Calculated properties

DFT (r2SCAN) run on ZnHgCd2S4 (P1), neutral fluorine in an interstitial position, pure-element reservoirs, 32-atom supercell finished: formation energy = -1.57 eV
HSEsol run on HgScRbBr6(11-20) surface (P312), thickness t = 14.1 Å finished: computed smallest direct gap = 3.527 eV
DFT (r2SCAN) run on AlV2C (R3m) finished: volume = 11.8 Å³/atom
hybrid DFT (HSE06) run on Pd2Co3Fe(11-20) surface (P-3m1), thickness t = 7.8 Å finished: work function = 4.37 eV
DFT (PBEsol) run on Ga4ZrSc(010) surface (Imm2), thickness t = 9.8 Å finished: density of states within about 0.2 eV of the Fermi level = 0.474 states/eV per atom
hybrid DFT (HSE06) run on Ti5AlPb2 (I4/mcm), (101) surface, 6.9 Å film finished: computed band gap = 0.00 eV
DFT (PBEsol) run on Pb2SeTe (P2/m) finished: computed gap between filled and empty levels = 0.267 eV
DFT (PBEsol) run on VTi3O6 (Pm), neutral oxygen vacancy defect (site 5 of 6), pure-element reservoirs, 30-atom supercell finished: formation energy = 5.50 eV
DFT (r2SCAN) run on BiAg3Se4 (Pmn21), arsenic-on-selenium substitution (site 1 of 3), 1-in-16 replacement finished: density of states within about 0.4 eV of the Fermi level = 0.548 states/eV per atom
DFT (PBEsol) run on Sr2CdAs2 (Cmc21), neutral Sr vacancy (5-fold site), 30-atom cell, from the pure elements finished: formation energy = 4.41 eV
HISS run on PdTl2F6 (P-3m1), (10-10) surface, 10.2 Å film (remark: doubtful: it includes the strain energy of another functional's geometry) finished: surface energy = 0.11 J/m2
DFT (r2SCAN) run on ZrHf4Se6Te4 (P3m1), antimony-on-tellurium substitution (site 2 of 4), 1-in-12 replacement (remark: doubtful: it includes the strain energy of another functional's geometry) finished: substitution energy = 1.65 eV
PET-OMAD-S (machine-learned potential) run on CuIr(100) surface (C2/m), thickness t = 4.3 Å finished: surface energy = 1.93 J/m2
DFT (PBEsol) run on rutile GeO2 (P42/mnm), rhodium-on-germanium substitution, 1-in-8 replacement finished: net spin moment of the cell = 1 μB
r²SCAN+D3(BJ) run on W2Mo3S10 (Cm), sheet, 2 layers finished: cleavage energy = 0.48 J/m2
DFT (r2SCAN) run on AgScGe(11-20) surface (P-6m2), thickness t = 8.6 Å finished: density of states within about 0.2 eV of the Fermi level = 0.504 states/eV per atom